Sr₃Ag₂As₃ (space group C2/c, monoclinic), neutral point defect V_Sr
functional: r2SCAN
change in total cell magnetization due to one vacancy: 0.00 μ_B

ZrSn₂O₄ (space group P2₁/c, monoclinic)
functional: HSE06
calculated band-gap energy: 2.77 eV

magnesium metaphosphate (space group C2/c, monoclinic), (100) slab
functional: r2SCAN
surface formation energy: 0.94 J/m²

Rh₅Bi₈ (space group P-1, triclinic)
functional: r2SCAN
volume: 24.3 Å³/atom

Ga₂AlN₃ (space group Imm2, orthorhombic)
functional: r2SCAN
r2SCAN-calculated ε_inf: 5.00

Ba₆La₃Cu₆Ta₃O₂₅ (space group Cmmm, orthorhombic), neutral point defect V_O
functional: r2SCAN
change in total cell magnetization due to one vacancy: 0.00 μ_B

Rh₂Mo₃O₁₂ (space group Pbcn, orthorhombic)
functional: r2SCAN
G: 31 GPa
modulus of elasticity: 74 GPa

Fe₂Co (space group I4/mmm, tetragonal)
functional: r2SCAN
crystallographic density D_x: 8.20 g/cm3
energy relative to the most stable decomposition products: -1 meV/atom
E_coh: 4.85 eV/atom
electronic density of states at the Fermi level N(E_F): 0.31 per eV per atom

CaSnAs (space group P4/nmm, tetragonal)
functional: PBEsol
crystallographic density D_x: 4.92 g/cm3
electronic density of states at the Fermi level N(E_F): 0.24 per eV per atom

CaCu₃ (space group R-3m, rhombohedral), (10-11) slab
functional: r2SCAN
electron work function: 2.79 eV

LuAl₃S₆ (space group R3m, rhombohedral)
functional: HSE06+D3
calculated smallest direct gap: 3.22 eV
calculated electronic band gap E_g with SOC included: 2.42 eV
crystallographic density D_x: 3.70 g/cm3
energy relative to the most stable decomposition products: 92 meV/atom

KMg₂BiTe (space group Pnma, orthorhombic)
functional: r2SCAN+rVV10
net magnetization: 0.00 μ_B/atom

ReAuAlSi (space group P4/nmm, tetragonal)
functional: r2SCAN
crystallographic density D_x: 12.63 g/cm3
energy relative to the most stable decomposition products: -32 meV/atom
E_coh: 5.24 eV/atom
electronic density of states at the Fermi level N(E_F): 0.15 per eV per atom

MgIn₃₀MoO₃₂ (space group P4mm, tetragonal)
functional: r2SCAN
remark: the magnetic order is undecided
net magnetization: 0.03 μ_B/atom

HfTaO₃N (space group P2₁, monoclinic), (100) slab
functional: r2SCAN
remark: on (100), next to Hf and O
energy barrier for dissociating gaseous H₂ on the surface (r²SCAN): 0.15 eV
energy barrier for H₂ dissociation from the molecularly adsorbed state (r²SCAN): 0.42 eV
transition-state energy E_TS for dissociative adsorption of H₂ (r²SCAN): 0.15 eV
r2SCAN energy of H₂ fragments coadsorbed on neighboring sites: -0.06 eV

BaYCuSe₃ (space group P2₁/m, monoclinic)
functional: DD-r2SCANH with spin-orbit coupling
calculated band-gap energy: 1.79 eV

PbLa₃Sb₄Se₄S₈ (space group P1, triclinic), (100) slab
functional: r2SCAN+rVV10
surface formation energy: 0.43 J/m²

ZnSc4Hf(AsO4)6 (space group Imm2)
functional: r2SCAN
net magnetization: 0.00 μ_B/atom

Cs₆Cu₃FeTa₂Se₄S₈ (space group Fddd, orthorhombic), (001) slab
functional: r2SCAN
electron work function: 3.95 eV

Pb₃Hf₅Si₈O₃₂ (space group P-4m2, tetragonal)
functional: r2SCAN+rVV10
formation energy from the elements: -2.92 eV/atom

InGa15N16 (space group I-43m)
functional: r2SCAN
bulk elastic modulus: 192 GPa

SrLaPt6P2 (space group P2/m)
functional: r2SCAN
G: 60 GPa
modulus of elasticity: 158 GPa

CsNd₂CuSe₄ (space group C2/m, monoclinic)
functional: HSE06
remark: 4f levels left out
calculated smallest direct gap: 0.65 eV

BaThCuZnSi₂ (space group P2₁/m, monoclinic)
functional: r2SCAN
volume: 23.2 Å³/atom

Li2ZnGaAlS5 (space group P21), P on S's site
functional: the study of a defect (r2SCAN+rVV10, against HSE06's band edges)
defect formation energy for a midgap Fermi level, minimized over the allowed atomic chemical potentials: 1.15 eV

Ba3AgAu (space group Pnma)
functional: r2SCAN+rVV10
net magnetization: 0.00 μ_B/atom

Li₂AuSn (space group F-43m, cubic)
functional: r2SCAN
net magnetization: 0.00 μ_B/atom

InVO₃ (space group Pnma, orthorhombic)
functional: r2SCAN+U
calculated smallest direct gap: 1.10 eV

CrZr₂V₂O₁₂ (space group Pbcn, orthorhombic)
functional: r2SCAN
formation energy from the elements: -2.77 eV/atom

HfPd7 (space group Fm-3m)
functional: r2SCAN
G: 61 GPa
modulus of elasticity: 164 GPa

HgZn8(OH)Se8Cl (space group P21/m), (001) surface
functional: r2SCAN+rVV10
semilocal ionisation potential IP = E_vac − E_V: 6.89 eV
semi-local DFT electron affinity (EA): 5.51 eV

Ti2Cd2N (space group P-3m1)
functional: r2SCAN
G: 75 GPa
modulus of elasticity: 186 GPa